Calculated properties

| Compound | Symmetry | Case | Theory | Remark | Result |
|---|---|---|---|---|---|
| gaseous NbO | - | name: niobium monoxide | ωB97X-D3(BJ) | - | distance between the niobium and oxygen atoms 1.673 Å |
| magnesium oxide | Fm3̄m, No. 225 | diffusion of the Al(Mg)-v(Mg) complex, path: the lowest for long-range travel, charge -1 | DFT (r2SCAN) | a rival form or path lies close; not checked against measurements | lowest principal value of the migration dipole tensor, P_saddle − ⟨P_ground⟩ with the ground state averaged over its orientations (positive when it dilates the lattice) 1.3 eV; ΔP2 (ΔP1 ≤ ΔP2 ≤ ΔP3), principal values of the saddle-point elastic dipole minus the orientation-averaged ground-state dipole, positive = expansive 6.0 eV; largest eigenvalue of ΔPij = Pij(saddle) − ⟨Pij(ground state)⟩ averaged over orientations (positive for lattice expansion) 12.4 eV |